First-principles data

crystal  space group  functional  remark  highest-frequency Γ mode without LO–TO splitting [cm-1]
Mo4ZrSc  F-43m  PET-MAD-S 1.6 (machine-learned potential)  without LO-TO splitting  344
HfP2  P6/mmm  PET-OMAD-S (machine-learned potential)  without LO-TO splitting  266